diamond cubic Si [Fd-3m], In on Si's site next to interstitial O, charge 0, spin 1/2, about Cs symmetry, nucleus: Si with 1 O at 1.62 Å, 2 Si at 2.30 Å and 1 In at 2.65 Å, with the most spin; r²SCAN on HSE06 geometries (remark: the isotropic part lacks core polarization); ²⁹Si a_iso -122 MHz; anisotropic ²⁹Si hyperfine constant b (A∥ = a + 2b) -33.9 MHz
4H-SiC [P63mc], F on C's site next to P on Si's site, 4H polytype, charge +1, spin 1/2, on the hexagonal site of Si and the quasi-cubic site of C, about C1 symmetry, nucleus: Si with 3 C at 1.86 to 1.88 Å, with the most spin; DD-PBE0 on HSE06 geometries (remark: the isotropic part lacks core polarization); ²⁹Si a_iso -388 MHz; anisotropic ²⁹Si hyperfine constant b (A∥ = a + 2b) -57.0 MHz